Calculated properties

When Ag2CdGeSe4 (I-4) is calculated with r2SCAN+rVV10, the computed E<sub>g</sub> is 0.54 eV.